Calculated properties

ScNi5Al2 (space group I4/mmm) by r2SCAN -> intensity reflection coefficient at 450 nm 52 %, intensity reflection coefficient at 550 nm 59 %, intensity reflection coefficient at 633 nm 58 %, intensity reflection coefficient at 650 nm 58 %
AgPtO3 (space group R-3) by r2SCAN -> intensity reflection coefficient at 450 nm 29 %, intensity reflection coefficient at 550 nm 20 %, intensity reflection coefficient at 633 nm 14 %, intensity reflection coefficient at 650 nm 14 %
NiIrIn2 (space group P4/mmm) by r2SCAN -> intensity reflection coefficient at 450 nm 44 %, intensity reflection coefficient at 550 nm 41 %, intensity reflection coefficient at 633 nm 46 %, intensity reflection coefficient at 650 nm 47 %
AuHg3Br (space group R-3m) by r²SCAN+rVV10 -> intensity reflection coefficient at 450 nm 47 %, intensity reflection coefficient at 550 nm 38 %, intensity reflection coefficient at 633 nm 37 %, intensity reflection coefficient at 650 nm 37 %
Zn3Ga3Al2 (space group P-1) by r2SCAN -> intensity reflection coefficient at 450 nm 87 %, intensity reflection coefficient at 550 nm 85 %, intensity reflection coefficient at 633 nm 84 %, intensity reflection coefficient at 650 nm 84 %
Ag2AuSb (space group P4/mmm) by r2SCAN -> intensity reflection coefficient at 450 nm 61 %, intensity reflection coefficient at 550 nm 66 %, intensity reflection coefficient at 633 nm 67 %, intensity reflection coefficient at 650 nm 66 %
La2NiIr3 (space group R-3m) by r2SCAN -> intensity reflection coefficient at 450 nm 51 %, intensity reflection coefficient at 550 nm 54 %, intensity reflection coefficient at 633 nm 63 %, intensity reflection coefficient at 650 nm 64 %
DyBe13 (space group Fm-3c) by r2SCAN -> intensity reflection coefficient at 450 nm 43 %, intensity reflection coefficient at 550 nm 48 %, intensity reflection coefficient at 633 nm 48 %, intensity reflection coefficient at 650 nm 48 %
Hf2ZrSb (space group Cmcm) by r2SCAN -> intensity reflection coefficient at 450 nm 49 %, intensity reflection coefficient at 550 nm 53 %, intensity reflection coefficient at 633 nm 58 %, intensity reflection coefficient at 650 nm 58 %
Hf3NbRu2 (space group P4/mmm) by r2SCAN -> intensity reflection coefficient at 450 nm 47 %, intensity reflection coefficient at 550 nm 56 %, intensity reflection coefficient at 633 nm 58 %, intensity reflection coefficient at 650 nm 58 %
LaAgSn2 (space group Cmcm) by r2SCAN -> intensity reflection coefficient at 450 nm 52 %, intensity reflection coefficient at 550 nm 55 %, intensity reflection coefficient at 633 nm 57 %, intensity reflection coefficient at 650 nm 57 %
Sr2Ir2O7 (space group Fd-3m) by r2SCAN -> intensity reflection coefficient at 450 nm 13 %, intensity reflection coefficient at 550 nm 7 %, intensity reflection coefficient at 633 nm 11 %, intensity reflection coefficient at 650 nm 29 %
ScNiZn3 (space group Pm-3m) by r2SCAN -> intensity reflection coefficient at 450 nm 48 %, intensity reflection coefficient at 550 nm 56 %, intensity reflection coefficient at 633 nm 67 %, intensity reflection coefficient at 650 nm 68 %
MgHfPd (space group P4/nmm) by r2SCAN -> intensity reflection coefficient at 450 nm 60 %, intensity reflection coefficient at 550 nm 57 %, intensity reflection coefficient at 633 nm 52 %, intensity reflection coefficient at 650 nm 51 %
Pd6Au5Sn (space group Immm) by r2SCAN -> intensity reflection coefficient at 450 nm 53 %, intensity reflection coefficient at 550 nm 60 %, intensity reflection coefficient at 633 nm 63 %, intensity reflection coefficient at 650 nm 64 %
NbCuGeSi (space group P4/nmm) by r2SCAN -> intensity reflection coefficient at 450 nm 54 %, intensity reflection coefficient at 550 nm 53 %, intensity reflection coefficient at 633 nm 55 %, intensity reflection coefficient at 650 nm 54 %
EuNi2 (space group Fd-3m) by r2SCAN -> intensity reflection coefficient at 450 nm 54 %, intensity reflection coefficient at 550 nm 54 %, intensity reflection coefficient at 633 nm 57 %, intensity reflection coefficient at 650 nm 57 %
Y2Ru2Si2B (space group C2/m) by r2SCAN -> intensity reflection coefficient at 450 nm 44 %, intensity reflection coefficient at 550 nm 44 %, intensity reflection coefficient at 633 nm 41 %, intensity reflection coefficient at 650 nm 41 %
Ti3InH (space group Pm-3m) by r2SCAN -> intensity reflection coefficient at 450 nm 47 %, intensity reflection coefficient at 550 nm 56 %, intensity reflection coefficient at 633 nm 56 %, intensity reflection coefficient at 650 nm 56 %
IrGe (space group Pnma) by r2SCAN -> intensity reflection coefficient at 450 nm 46 %, intensity reflection coefficient at 550 nm 44 %, intensity reflection coefficient at 633 nm 43 %, intensity reflection coefficient at 650 nm 43 %
Ti2AsSe6 (space group C2/m) by r²SCAN+rVV10 -> intensity reflection coefficient at 450 nm 30 %, intensity reflection coefficient at 550 nm 34 %, intensity reflection coefficient at 633 nm 36 %, intensity reflection coefficient at 650 nm 36 %
LiSn2Br6 (space group Pnnm) by r²SCAN+rVV10 -> intensity reflection coefficient at 450 nm 19 %, intensity reflection coefficient at 550 nm 17 %, intensity reflection coefficient at 633 nm 15 %, intensity reflection coefficient at 650 nm 15 %
Sr4Zn2AlSi5 (space group P-6m2) by r2SCAN -> intensity reflection coefficient at 450 nm 37 %, intensity reflection coefficient at 550 nm 33 %, intensity reflection coefficient at 633 nm 34 %, intensity reflection coefficient at 650 nm 36 %
Sr5Zn2Sn5 (space group C2/m) by r2SCAN -> intensity reflection coefficient at 450 nm 45 %, intensity reflection coefficient at 550 nm 48 %, intensity reflection coefficient at 633 nm 53 %, intensity reflection coefficient at 650 nm 53 %